| formula | symmetry | theory | result |
|---|---|---|---|
| Li5AuO4 | C2/m | r2SCANh | net spin moment 0.00 μB per atom |
| Co2Rh4GaAl | R-3m | r2SCAN meta-GGA | atomic volume 13.1 Å^3/atom |